Crystal; Space group; Theory; Heat of formation [eV atom⁻¹]; experimental value
B2 CaTl; -; r2SCAN; -0.54; formation enthalpy -39 kcal/mol (CsCl type, 298 K)
orthorhombic HfSiN; Cmmm; PET-OMat-S (machine-learned potential); -0.38; -